Q: What does HSE06-D3(BJ)//r2SCAN+rVV10 give for the reaction Ni* + 2 Cl* + 2 CH3SH(g) → Ni vacancy + Ni(SCH3)2(g) + 2 HCl(g) at a top Ni atom (originally bonded to 5 Cl) on NiCl2(10-14) (1.44 nm² cell) (remark: r2SCAN+rVV10 missed its lab check on which materials etch; another spin state is close in energy)?
A: The overall ΔE per removed atom is 4.12 eV.

Task: estimate the transition-state theory on optB88-vdW//r2SCAN+rVV10 result for the reaction [C4H9S]* + MoO2Br2 → Br* + [C4H9S]MoO2Br at a full inhibitor layer of butanethiol (bound by BuSH → C4H9S* + ½ H2; 5.6 per nm²) on clean TiN (100) facet (1.78 nm² cell, gas at 10 Pa) (remark: not checked against measurements; from a constrained structure, not a true saddle; other bonds change too; the reference layer relaxed to a lower form; the top may be a constrained point on the way into the layer; with estimated vibrations).
Answer: lg(r_net / s⁻¹) per site, competing pathways excluded, T = 250 °C -16.0, lg(r_net / s⁻¹) per site, competing pathways excluded, T = 400 °C -12.6 and lg(r_net / s⁻¹) per site, competing pathways excluded, T = 550 °C -10.3

Q: What does RPBE + Boltzmann transport give for tantalum monoboride (space group Cmcm) (remark: the same calculation in r2SCAN missed its lab check)?
A: The phonon-limited electrical resistivity along a at 373 K is 16.8 uOhm cm, the phonon-limited electrical resistivity along b at 373 K is 11.7 uOhm cm, the ρc(373 K), phonon-limited is 11.2 uOhm cm and the orientationally averaged phonon-limited resistivity at 373 K is 12.8 uOhm cm.

Q: What does RPBE ΔSCF on r2SCAN+rVV10 geometries give for a C atom (bonded to 3 H and Al) of intact adsorbed AlMeCl2 on bare RuAl(110) (coverage 1.00 per nm²) (remark: not checked against measurements; at best metastable, as a reacted form is lower)?
A: The core-level C 1s binding-energy shift (relative to C bonded to 3 H and Al in gaseous AlMeCl2, after adding the adsorbate-free surface's work function) is -2.71 eV.

Task: estimate the scalar-relativistic CCSD(T) result for an isolated system of one neutral beryllium atom and one neutral technetium atom (lowest electronic state found, relative to the separate atoms) (remark: not checked against measurements).
Answer: interaction potential at an internuclear distance of 0.8 Å 81.72 eV, interaction potential at an internuclear distance of 0.9 Å 49.80 eV, interaction potential at an internuclear distance of 1 Å 30.71 eV, interaction potential at an internuclear distance of 1.1 Å 19.24 eV, interaction potential at an internuclear distance of 1.2 Å 11.90 eV and interaction potential at an internuclear distance of 1.3 Å 7.382 eV

Task: estimate the r2SCAN+rVV10 result for trichloro(propyl)silane adsorbed on amorphous SiO2 with 4.1 OH per nm² (1.45 nm² cell) (remark: one patch of a glass that a learned potential made; the slab has a lower form).
Answer: shortest distance from the molecule's Cl to the surface's H 2.34 angstrom and q_Bader of the adsorbed molecule 0.04 e

Q: What does r2SCAN+rVV10//rev-vdW-DF2 give for RhCl3 adsorbed on Si-terminated MnP-type RhSi(011) (axes b < a < c) precovered with 3.8 N(CH3)2 per nm² (1.58 nm² cell) (remark: the same calculation in rev-vdW-DF2 missed its lab check on clean surfaces; the layer rearranges into a higher form than its reference, and a lower one may exist; an adsorbed state may be short-lived; it may split as it lands)?
A: The adsorption energy, with more negative values meaning stronger binding is -4.61 eV and the ΔE_ads relative to the clean surface (positive = weaker adsorption) is 0.36 eV.

Task: estimate the r2SCAN-D4//PBE0-D3(BJ) result for the gas-phase reaction SiMe3(NC4H8) + HF → SiMe3F + pyrrolidine (NC4H8: pyrrolidino) (remark: not checked against measurements; the barrier from the reactants' complex may be much higher).
Answer: one-step enthalpic barrier at 298 K, measured from the isolated reactants -0.2 kJ/mol

Q: What does RPBE + dilute-defect thermodynamics give for the Al_Cu defect in Cu₃Al intermetallic (space group Pmmn) (the 2b Cu site, with the a axis shorter than b) (remark: not checked against measurements)?
A: The E_f,eff (low T, stoichiometric composition) is 0.35 eV.

Q: What does ωB97M-V//ωB97X-D3(BJ) give for gaseous TiCl3(NEt2) (name: trichloro(diethylamido)titanium)?
A: The E(anion//anion) − E(anion//neutral) is -0.55 eV.

Q: What does LC-ωPBE-D3(BJ)/SMD//B3LYP-D4 give for the cleavage of the Si–O bond by aqueous OH⁻ in the SiF₃-OSiF₃ cluster model of SiO₂ (3 further explicit waters, etchant at 1 mol/L, associative path) (remark: this method missed its lab check; no saddle was found, so a constrained structure stands in for it; in ωB97M-V/SMD it lies below a neighboring minimum, so is no barrier from that side)?
A: The ΔG_TS1 relative to the sum of the isolated reactants (Si–O bond making, T = 25 °C) is 38.2 kJ/mol.

Task: estimate the B2GP-PLYP-D3(BJ)//ωB97X-D3(BJ) result for the gas-phase dissociative ionization e⁻ + ZrMeF3 → ZrF3⁺ + CH3 + 2 e⁻ (remark: not checked against measurements).
Answer: thermodynamic threshold (T = 0 K) 11.06 eV

Q: What does B3LYP-D4/C-PCM give for the first intermediate in the aqueous cleavage of the B-O bond of B(OH)2-OB(OH)2 (a cluster model of B2O3) by HF with H3O⁺ (3 further explicit waters, etchant at 1 mol/L, its parts already together, associative path; at this point: adduct)?
A: The length of the B–O bond to the leaving group is 1.428 angstrom, the B–F distance to the incoming group is 1.410 angstrom and the angle of the new bond relative to the bond to the leaving group is 113 degrees.

Task: estimate the scalar-relativistic MP2 result for an isolated system of one neutral boron atom and one neutral cobalt atom (lowest electronic state found, classical scattering by the repulsive part of the potential, by centre-of-mass energy) (remark: not checked against measurements; far from CCSD(T), as second order isn't enough).
Answer: transport cross-section σtr at E = 100 eV 1.69 Å², transport cross-section σtr at E = 300 eV 0.984 Å², transport cross-section σtr at E = 1000 eV 0.436 Å² and transport cross-section σtr at E = 3000 eV 0.177 Å²

Q: What does r²SCAN give for an O atom (bonded to 4 In; 3.33 Å from the defect) at an O vacancy (charge +2; the missing O was bonded to 4 In; nearest metals In at 2.2 Å, In at 2.2 Å, In at 2.7 Å, In at 3.4 Å and In at 3.7 Å) in amorphous In-Ga-Zn-O (In:Ga:Zn = 4:1:1) (remark: not checked against measurements; a learned potential made the glass; includes a lasting rearrangement of the glass; without the cell's charged background, about 0.2 eV higher per unit of positive charge; with the core hole its sign may differ)?
A: The ΔEB(O 1s, initial state) with respect to the pristine-film O average is -0.49 eV and the initial-state O 1s core-level binding energy shift relative to the same atom in the defect-free structure is -0.28 eV.

Q: What does r2SCAN molecular dynamics give for one impact of a neutral 5 eV F atom on adsorbate-free Ru(0001) (incident along the normal, aimed at a point 0.1 Å from the highest Ru atom, on a line that passes 0.10 Å from Ru at the top and 1.48 Å from Ru 2.0 Å below the top, slab at 0 K, depths below the host's highest atom, negative above it) (remark: one trajectory, not a mean)?
A: The distance from the impinging particle to its closest neighbor after 1.1 fs of simulation time is 2.96 angstrom, the distance from the impinging particle to its closest neighbor after 8.3 fs of simulation time is 2.32 angstrom, the distance from the impinging particle to its closest neighbor after 15 fs of simulation time is 1.68 angstrom, the distance from the impinging particle to its closest neighbor after 20.7 fs of simulation time is 1.39 angstrom, the distance from the impinging particle to its closest neighbor after 27.4 fs of simulation time is 1.88 angstrom and the distance from the impinging particle to its closest neighbor after 36.7 fs of simulation time is 2.73 angstrom.

Task: estimate the PBE0-D3(BJ)//ωB97X-D3(BJ) result for the gas-phase dissociative ionization e⁻ + TiCl2(NEt2) → TiCl(NEt2) + Cl⁺ + 2 e⁻ (remark: not checked against measurements).
Answer: thermodynamic threshold (T = 0 K) 17.73 eV

Task: estimate the LAK on r2SCAN geometries result for As-site-doped GaAs (F-43m) with 3.4×10²⁰ Te atoms per cm³ (1.56% of that sublattice) (periodic array of neutral dopants, at the undoped r2SCAN lattice, no spin-orbit coupling) (remark: the same calculation in HSE06 missed its lab check).
Answer: Burstein–Moss shift of the undoped host at the same electron concentration in the rigid-band approximation 0.524 eV, optical mass for the same number of electrons added to the frozen bands of the undoped host 0.191 m_e and unscreened plasma frequency ħω_p (rigid-band model of the undoped host, same electron density) 1.58 eV

Q: What does PBEsol on HSE06 geometries give for the Nb_Si defect in diamond cubic silicon (space group Fd-3m) (charge -1, spin 1, about Td symmetry, nucleus: Si with 4 Si at 2.34 to 2.36 Å, 3.89 Å from the atom with the most spin, mean of 12 alike) (remark: the isotropic part lacks core polarization)?
A: The A_iso(²⁹Si) is -26.2 MHz and the ²⁹Si dipolar hyperfine coupling T (A∥ = a_iso + 2T) is -0.61 MHz.

Task: estimate the HSE result for a vacancy of Si next to interstitial O in 4H-SiC (space group P63mc) (4H polytype, charge +1, spin 1/2, on the hexagonal site of Si, about Cs symmetry, nucleus: C with 4 Si at 1.88 to 1.89 Å, 2.89 Å from the atom with the most spin) (remark: a lower, rearranged state exists).
Answer: ¹³C hyperfine A-tensor eigenvalue closest to zero 11.3 MHz, intermediate-magnitude principal value of the ¹³C hyperfine tensor 11.5 MHz, ¹³C hyperfine tensor eigenvalue with the largest absolute value 24.3 MHz and part of the ¹³C hyperfine constant a_iso due to core-electron spin polarization -4.25 MHz

Task: estimate the GGA-PBEsol result for the Cuᵢ defect in cubic boron arsenide (charge +1).
Answer: Cu–B distance to the 4 nearest B neighbors 2.13 angstrom, Cu–B stretching force constant for the 4 nearest B neighbors 4.1 eV/Å², Cu–As distance to the 6 nearest As neighbors 2.48 angstrom and Cu–As stretching force constant for the 6 nearest As neighbors 3.7 eV/Å²

Task: estimate the RPBE + dilute-defect thermodynamics result for titanium disilicide (space group Fddd) (0.2 at.% excess Si, with a the shortest axis and c the longest) (remark: the same calculation in r2SCAN missed its lab check on diffusion in compounds).
Answer: apparent activation energy for a-axis diffusion by the Si vacancy mechanism at 300 °C, vacancy formation plus migration 3.69 eV, apparent activation energy for a-axis diffusion by the Ti vacancy mechanism at 300 °C, vacancy formation plus migration 4.00 eV, effective activation energy for Si interstitial-mediated diffusion along the a axis at 300 °C (formation + migration) 1.44 eV and effective activation energy for Ti interstitial-mediated diffusion along the a axis at 300 °C (formation + migration) 6.53 eV

Task: estimate the scalar-relativistic Hartree-Fock result for an isolated pair of neutral Ti and Br atoms (lowest electronic state found, relative to the separate atoms) (remark: not checked against measurements).
Answer: interaction potential at an internuclear distance of 2 Å -0.689 eV and interaction potential at an internuclear distance of 2.2 Å -2.467 eV

Q: What does rev-vdW-DF2 give for boron interstitial in the subsurface region of Al(111) (2.0 B atoms/nm², most stable site up to 2.15 Å deep)?
A: The maximum relaxation distance of any host atom is 0.17 angstrom and the host-lattice strain energy is 0.36 eV.

Task: estimate the ωB97M-V/SMD//B3LYP-D4 with 12 explicit outer waters plus a DLPNO-CCSD(T) correction found without them result for the complex formation equilibrium HF + [Zr(OH)₂(H₂O)₆]²⁺ ⇌ [ZrF(OH)(H₂O)₆]²⁺ + H₂O in aqueous medium (remark: not checked against measurements, and ωB97M-V/SMD's mean absolute error on binding constants is 1.8 log units).
Answer: log10 equilibrium constant (25 °C) 6.7

Q: What does scalar-relativistic PBE0 give for an isolated system of one neutral aluminum atom and one neutral zinc atom (lowest electronic state found, relative to the separate atoms) (remark: not checked against measurements)?
A: The interaction potential at an internuclear distance of 0.2 Å is 7446.3 eV, the interaction potential at an internuclear distance of 0.25 Å is 4713.7 eV, the interaction potential at an internuclear distance of 0.3 Å is 3080.1 eV, the interaction potential at an internuclear distance of 0.35 Å is 2087.8 eV, the interaction potential at an internuclear distance of 0.4 Å is 1455.8 eV and the interaction potential at an internuclear distance of 0.45 Å is 1043.2 eV.

Q: What does r2SCAN+rVV10 give for the Ni(111)/w-GaN(0001)/Ni(111) capacitor in short circuit (8 cation planes thick, fcc Ni strained to fit the film, abrupt single-domain model) (remark: not checked against measurements)?
A: The Pz(film center)/Pz(bulk) is 101 %.

Task: estimate the transition-state theory on optB88-vdW//r2SCAN+rVV10 result for the reaction N-H* + SiMe3(NMe2) → N-SiMe3* + HNMe2 (SiMe3(NMe2) = (dimethylamino)trimethylsilane) on AlN(0001) with 3/4 ML NH₂ and 1/4 ML NH₃ on the top-layer Al atoms (1.00 nm² cell, gas at 10 Pa) (remark: r2SCAN+rVV10 missed its lab check on sticking probabilities; a lower path may exist; the polar slab has an unscreened field).
Answer: Arrhenius activation energy of the reaction from the adsorbed state at 250 °C 2.69 eV, lg(k/s⁻¹) for the reaction starting from the adsorbed state, 250 °C -15.9, log kb (base 10, backward reaction, s⁻¹) at 250 °C -8.1 and log10 γ (γ = reaction probability per collision) at 250 °C -27.0

Task: estimate the harmonic transition-state theory on RPBE//rev-vdW-DF2 result for WO₂Cl₂(a) → WOCl₂(a) + O(a) on the Si-terminated (112) face of the tetragonal polymorph of WSi₂ (remark: the surface itself rearranges; an earlier saddle may be higher; it probably has a faster way to split).
Answer: log₁₀(k_−1/s⁻¹), reverse step, per site with θ = 1 for each reacting adsorbate, T = 300 °C 5.6

Q: What does LAK ΔSCF on r2SCAN geometries give for a Ga atom (neighbours O at 1.84, 1.85, 1.86 and 1.86 Å; nearest metal In at 3.04 Å; 1.95 Å from the defect) at an O vacancy (charge +2; the missing O was bonded to 2 In, 1 Ga and 1 Zn; nearest metals Zn at 1.9 Å, Ga at 2.0 Å, In at 2.3 Å, In at 3.1 Å and In at 3.6 Å) in low-density a-InGaZnO₄ (ρ = 5.24 g/cm³) (remark: not checked against measurements; a learned potential made the glass; includes a lasting rearrangement of the glass; without the cell's charged background, about 0.2 eV higher per unit of positive charge)?
A: The Ga 2p XPS binding energy shift vs. the mean over Ga atoms in the defect-free film is -0.57 eV.

Q: What does r2SCAN with half a core hole give for an O atom (neighbours In at 2.05 Å (which has 5 O), In at 2.09 Å (6 O), In at 2.09 Å (6 O)) in a-InGaO (In:Ga = 1:1) (defect-free, quenched sample 2, rearranged to a lower form, 1 eV broadening, energy scale calibrated to ZnO's measured peak) (remark: not checked against measurements; a learned potential made the glass)?
A: The σ_peak (O K-edge absorption, 1st of 3 peaks) is 0.94 Mb, the O K-edge XANES peak height (absolute cross section, 2nd of 3 peaks) is 0.92 Mb and the σ_abs at the 3rd of 3 O K-edge peaks is 0.96 Mb.

Task: estimate the HSE06 (partly with r2SCAN force constants) + T-matrix and Boltzmann transport result for the Se_Ge defect in zinc-blende Ge₀.₅Si₀.₅ (space group F-43m) (ordered model, charge +2, no free-carrier scattering, 1e20 defects/cm³) (remark: the same calculation in r2SCAN missed its lab check on dopants that give free carriers; from a small supercell, whose images affect the defect strongly; the real, disordered material conducts heat much less well).
Answer: mode-averaged phonon-defect scattering rate at ν = 0.5 THz 0.0038 ns⁻¹, mode-averaged phonon-defect scattering rate at ν = 1 THz 0.064 ns⁻¹, mode-averaged phonon-defect scattering rate at ν = 1.5 THz 0.34 ns⁻¹, mode-averaged phonon-defect scattering rate at ν = 2 THz 1.2 ns⁻¹, mode-averaged phonon-defect scattering rate at ν = 3 THz 14 ns⁻¹ and mode-averaged phonon-defect scattering rate at ν = 4 THz 11 ns⁻¹